CaMg₆Y₂ (101̄0) [No. 191], film 15.6 angstroms in thickness | optB88-vdW | mean density of states in a window of roughly ±0.2 eV centred on E_F: 1.044 states/eV per atom
RuIrCo3, (010) film, about 7 Å thick (on the ordered crystal's own axes), with Mn for the outermost Co | r2SCAN | mean density of states in a window of roughly ±0.2 eV centred on E_F: 0.939 states/eV per atom | spin polarization ratio near the Fermi energy: -9.70 % | maximum site-projected spin moment: 4.132 μ_B
Ba₈La [No. 139] | HSE06 | mean density of states in a window of roughly ±0.2 eV centred on E_F: 1.395 states/eV per atom
TaAlB [Cmcm], (001) surface, 6.2 Å film | v2-sregTM | mean density of states in a window of roughly ±0.2 eV centred on E_F: 0.373 states/eV per atom
Ti₃W (001) [No. 63], film 6.6 angstroms in thickness | r2SCAN+SOC | mean density of states in a window of roughly ±0.2 eV centred on E_F: 1.506 states/eV per atom
TaW₄Mo₅ (101) [No. 123], film 6.2 angstroms in thickness | HSE06 (remark: doubtful) | mean density of states in a window of roughly ±0.2 eV centred on E_F: 0.566 states/eV per atom
Nb₅V (100) [No. 12], film 19.4 angstroms in thickness | PBEsol | mean density of states in a window of roughly ±0.2 eV centred on E_F: 1.346 states/eV per atom
La₄AsTe₃ (101̄0) [No. 166], film 5.1 angstroms in thickness | r2SCAN | mean density of states in a window of roughly ±0.2 eV centred on E_F: 0.533 states/eV per atom
Sr2Ir2CuSi3 [Amm2], (010) surface, 8.4 Å film | PBEsol | mean density of states in a window of roughly ±0.2 eV centred on E_F: 0.661 states/eV per atom
Mn2FePtNi2 [P4mm] | PBEsol | mean density of states in a window of roughly ±0.2 eV centred on E_F: 0.750 states/eV per atom | spin polarization ratio near the Fermi energy: -39.95 % | arithmetic mean of the Voigt and Reuss shear moduli: 80.08 GPa | Young's modulus (Voigt–Reuss–Hill average): 210.4 GPa | elastic modulus C11: 300.3 GPa | elastic modulus C12: 82.27 GPa
YSc₂N (112̄0) [No. 166], film 4.9 angstroms in thickness | r2SCAN | mean density of states in a window of roughly ±0.2 eV centred on E_F: 1.200 states/eV per atom
TaNi2Al, (110) film, about 13 Å thick | PBEsol | mean density of states in a window of roughly ±0.2 eV centred on E_F: 0.644 states/eV per atom
Ca₄Mg (101) [No. 87], film 11.1 angstroms in thickness | LDA | mean density of states in a window of roughly ±0.2 eV centred on E_F: 1.248 states/eV per atom
CrRh2Te4 [C2/m], (001) surface, 17.8 Å film | LDA | mean density of states in a window of roughly ±0.2 eV centred on E_F: 0.791 states/eV per atom | spin polarization ratio near the Fermi energy: -2.22 % | maximum site-projected spin moment: 2.405 μ_B
ZrTaAlC (101̄0) [No. 186], film 13.7 angstroms in thickness | PBEsol | mean density of states in a window of roughly ±0.2 eV centred on E_F: 0.556 states/eV per atom
Ca₆AgGa₅ (010) [No. 65], film 7.7 angstroms in thickness | r2SCAN (remark: doubtful) | mean density of states in a window of roughly ±0.2 eV centred on E_F: 0.779 states/eV per atom